First-principles data

r2SCAN run on AlIr in Pm-3m, no. 221, free-standing [100] NW (diameter 1.47 nm), 38 atoms per repeat, as Al19Ir19 finished: fractional coordination loss 1 − ⟨Z⟩/Z_bulk of the ideal cut (neighbors within 3.11 Å) = 17 %, share of atoms with fewer nearest neighbours than in the bulk (ideal cut) = 58 %
r2SCAN run on moly disilicide in I4/mmm, no. 139, free-standing [100] NW (diameter 0.8 nm), 12 atoms per repeat, as Mo4Si8 finished: fractional coordination loss 1 − ⟨Z⟩/Z_bulk of the ideal cut (neighbors within 3.13 Å) = 35 %, share of atoms with fewer nearest neighbours than in the bulk (ideal cut) = 83 %
r2SCAN run on titanium monosilicide in Pnma, no. 62, free-standing [010] NW (diameter 0.56 nm), 6 atoms per repeat, as Ti3Si3 finished: fractional coordination loss 1 − ⟨Z⟩/Z_bulk of the ideal cut (neighbors within 3.08 Å) = 46 %, share of atoms with fewer nearest neighbours than in the bulk (ideal cut) = 100 %
PBEsol run on platinum in Fm-3m, no. 225, free-standing [110] NW (diameter 0.64 nm), 6 atoms per repeat finished: fractional coordination loss 1 − ⟨Z⟩/Z_bulk of the ideal cut (neighbors within 3.32 Å) = 39 %, share of atoms with fewer nearest neighbours than in the bulk (ideal cut) = 100 %
r2SCAN run on tantalum monophosphide in I41md, no. 109, free-standing [110] NW (diameter 0.41 nm), 4 atoms per repeat, as Ta2P2 finished: fractional coordination loss 1 − ⟨Z⟩/Z_bulk of the ideal cut (neighbors within 3.03 Å) = 50 %, share of atoms with fewer nearest neighbours than in the bulk (ideal cut) = 100 %
r2SCAN run on aluminium in Fm-3m, no. 225, free-standing [111] NW (diameter 1.27 nm), 55 atoms per repeat finished: fractional coordination loss 1 − ⟨Z⟩/Z_bulk of the ideal cut (neighbors within 3.38 Å) = 22 %, share of atoms with fewer nearest neighbours than in the bulk (ideal cut) = 65 %
PBEsol run on cobalt monoaluminide in Pm-3m, no. 221, free-standing [111] NW (diameter 0.42 nm), 6 atoms per repeat, as Al3Co3 finished: fractional coordination loss 1 − ⟨Z⟩/Z_bulk of the ideal cut (neighbors within 2.93 Å) = 57 %, share of atoms with fewer nearest neighbours than in the bulk (ideal cut) = 100 %
r2SCAN run on osmium in P63/mmc, no. 194, free-standing [2-1-10] NW (diameter 0.81 nm), 10 atoms per repeat finished: fractional coordination loss 1 − ⟨Z⟩/Z_bulk of the ideal cut (neighbors within 3.21 Å) = 30 %, share of atoms with fewer nearest neighbours than in the bulk (ideal cut) = 80 %
r2SCAN run on columbium in Im-3m, no. 229, free-standing [111] NW (diameter 1.97 nm), 48 atoms per repeat finished: fractional coordination loss 1 − ⟨Z⟩/Z_bulk of the ideal cut (neighbors within 3.45 Å) = 14 %, share of atoms with fewer nearest neighbours than in the bulk (ideal cut) = 44 %
r2SCAN run on rhodium aluminide in Pm-3m, no. 221, free-standing [111] NW (diameter 0.57 nm), 10 atoms per repeat, as Al5Rh5 finished: fractional coordination loss 1 − ⟨Z⟩/Z_bulk of the ideal cut (neighbors within 3.09 Å) = 46 %, share of atoms with fewer nearest neighbours than in the bulk (ideal cut) = 100 %
r2SCAN run on nickel monosilicide in Pnma, no. 62, free-standing [010] NW (diameter 0.8 nm), 14 atoms per repeat, as Ni7Si7 finished: fractional coordination loss 1 − ⟨Z⟩/Z_bulk of the ideal cut (neighbors within 2.72 Å) = 32 %, share of atoms with fewer nearest neighbours than in the bulk (ideal cut) = 79 %
r2SCAN run on cobalt disilicide in Fm-3m, no. 225, free-standing [100] NW (diameter 0.85 nm), 24 atoms per repeat, as Co8Si16 finished: fractional coordination loss 1 − ⟨Z⟩/Z_bulk of the ideal cut (neighbors within 2.76 Å) = 27 %, share of atoms with fewer nearest neighbours than in the bulk (ideal cut) = 75 %